Computed values

initially bare Si(100), with buckled dimers (p(2×2)), then modified (added H: 1.7 per nm²), recoil ejection of H from the surface, kick along the outward normal to the H atom, which has 1 H-Si bond to the surface and is outermost, 1.18 nm² cell at 0 K, one trajectory after a recoil of 3.689 eV
functional: r2SCAN molecular dynamics
gain in potential energy (at 2.14 fs): 1.10 eV
gain in potential energy (at 4.95 fs): 2.46 eV
gain in potential energy (at 9.16 fs): 3.10 eV
gain in potential energy (at 15.16 fs): 3.36 eV